{"formula": "gaseous Co(allyl)(CO)3", "case": "name: (allyl)tricarbonylcobalt", "xc": "B2GP-PLYP-D3(BJ)//ωB97X-D3(BJ)", "remark": "not checked against measurements; spin-contaminated", "VDE of the anion after isomerisation [eV]": 1.85}
{"formula": "scission of surface-bound Co(CH2CHCH)(CO)3 into surface-bound Co(CO)3 and CH2CHCH on the Co/Si termination of CoSi(100)", "xc": "r2SCAN+rVV10//rev-vdW-DF2", "remark": "the same calculation in rev-vdW-DF2 missed its lab check; no saddle, as the path falls straight to the products; the slab's lower magnetic state isn't used", "barrier along the proposed path, relative to the adsorbed reactant [eV]": 0.02}
{"formula": "low-density non-crystalline InGaZnO4 (mass density 5.24 g/cm³)", "case": "In atom (neighbours O at 2.08, 2.14, 2.26 and 2.31 Å; nearest metal Zn at 3.21 Å; 1.8 Å from the defect) with the most spin in its sphere at an O vacancy (charge +1; the missing O was bonded to 1 In, 1 Ga and 1 Zn; nearest metals In at 1.8 Å, Zn at 2.1 Å, Ga at 2.8 Å, In at 3.0 Å and Ga at 3.3 Å)", "xc": "LAK on r2SCAN geometries", "remark": "a learned potential made the glass; this form is never the stable one in HSE06", "s-orbital spin population in the atom's PAW sphere [electrons]": 0.164, "p component of the local spin magnetization in the PAW sphere [electrons]": 0.091, "local d spin magnetization in the PAW sphere [electrons]": -0.001}
{"formula": "amorphous oxide with a metal composition of In:Ga:Zn = 2:1:1", "case": "Zn atom (bonded to 4 O at 1.89 to 2.07 Å), pristine, quenched model 2", "xc": "HSE06 on r2SCAN geometries", "remark": "such values missed their lab check; a learned potential made the glass", "⁶⁷Zn NQCC (C_Q) [MHz]": -15.3}